Computed values

HSE06 run on C on Si's site with added H near the interface of nitrided SiO2 on the polar faces of 4H-SiC, 5.8 Å into the 4H-SiC from interface 1, the Si face, (0001), of 4H-SiC against nitrided SiO2 (remark: one site in one model; this method missed its lab check) finished: isotropic C-13 hyperfine coupling of the atom with the most spin (charge state 0) = 97.3 MHz
HSE06 run on C on O's site with added H near the interface of amorphous HfO2 on amorphous In3GaZn2O8, 6.4 Å into the amorphous In3GaZn2O8 from interface 2 (remark: one site in one model; the passivant doesn't stay bonded at the defect; this method missed its lab check) finished: isotropic C-13 hyperfine coupling of the atom with the most spin (charge state +6) = 496.0 MHz